Calculated properties

Crystal; Method; Distance to the nearest S atom (at the easiest hop's saddle) [Å]; Height above the clean surface's outermost atom (at the easiest hop's saddle) [Å]; Bader charge (at the easiest hop's saddle) [e]; Magnitude of its Hirshfeld spin moment (at the easiest hop's saddle) [μB]
a single Ni adatom on monolayer WS2; r2SCAN+rVV10; 2.02; 1.07; 0.38; 0.00